Rh(PF3)(ads) on (Al,Rh)-terminated RhAl(110) with Al(CH3)(ads) already present at 4.0 nm⁻², A = 1.01 nm²; rev-vdW-DF2; d_min(Rh–Al), adsorbate Rh to surface Al 2.52 Å; shortest Rh(adsorbate)–Rh(surface) bond length 2.92 Å; Rh–P bond length in the adsorbate 2.17 Å; F–P bond length in the adsorbate 1.59 Å